hexagonal As₃CaGeRh₆ (space group P6̄m2) | r2SCAN | average interband ε₂ between 800 and 2500 nm 30
monoclinic GaS₂Te₃Y₆ (space group C2/m) | r2SCAN+rVV10 | average interband ε₂ between 800 and 2500 nm 8.9
rhombohedral intermetallic SrIrCu₂ (space group R3̄m) | r2SCAN | average interband ε₂ between 800 and 2500 nm 21
monoclinic intermetallic Y₄Ni₂Ru (space group C2/m) | r2SCAN | average interband ε₂ between 800 and 2500 nm 33